DFT results

We ran RPBE//r²SCAN+rVV10 on initially clean amorphous HfO2 after adsorption of 7.5 HCl/nm² (A = 1.20 nm² per surface cell) (remark: a rebuilt layer, which a real surface needn't reach; one patch of a glass that a learned potential made) and found that its shift of the vacuum level from the unmodified surface, relative to the potential deep in the slab is -0.20 eV.